Compound  Symmetry  Functional  Result
AcCoC2 (actinium cobalt carbide)  Amm2  r²SCAN  C 2p orbital occupancy per atom 3.2; carbon 2p band centre (filled states only, Fermi level at zero) -4.85 eV
ErFe5P3 (erbium iron phosphide)  Pnma  r²SCAN  largest sphere-integrated spin magnetic moment (4f moments omitted) 2.89 μB; mean spin splitting ⟨ΔEs⟩ of the filled bands (topmost 1 eV) 0.023 eV; mean spin-splitting energy over the first 1 eV of the unoccupied bands 0.015 eV; max. current spin polarization P_max 9 %; energy by which the best altermagnetic configuration is favored over the best non-altermagnetic one 26 meV per magnetic atom
Ca-Ag-Au-Sn compound Ca2AgAu4Sn3  P-4m2  r²SCAN  calcium 3d density of states at the Fermi energy per eV per calcium atom 0.34; silver 4d density of states at the Fermi energy per eV per silver atom 0.059; gold 5d density of states at the Fermi energy per eV per gold atom 0.10; tin 5s density of states at the Fermi energy per eV per tin atom 0.049; tin 5p density of states at the Fermi energy per eV per tin atom 0.58
ZrCuAs2 (zirconium copper arsenide)  P4/nmm  r²SCAN  mean Bader basin volume V_Bader of Zr 14.1 Å^3; mean Bader basin volume V_Bader of Cu 12.6 Å^3; mean Bader basin volume V_Bader of As 20.6 Å^3
Sr3WO6 (strontium tungsten oxide)  R-3  r²SCAN  15 component of the elastic stiffness tensor in Voigt notation 7.1 GPa
Se2F  P1  r2SCAN+rVV10  Se 4p orbital occupancy per atom 3.5; VBM-referenced center of mass of the occupied Se 4p partial DOS -3.63 eV; F 2p orbital occupancy per atom 5.5; VBM-referenced center of mass of the occupied F 2p partial DOS -4.68 eV
LiY2AgTe4 (lithium yttrium silver telluride)  P2/m  r2SCAN+rVV10  energy separation between the two highest valence bands 0.01 eV
ordered CdSn0.5Si0.5As2  I-4  r2SCAN+rVV10  band-gap shift per unit pressure 90.3 meV/GPa; calculated slope of Eg versus the natural logarithm of volume -5.75 eV; calculated rate of change of the minimum vertical gap with the natural logarithm of volume -5.75 eV; K 63.7 GPa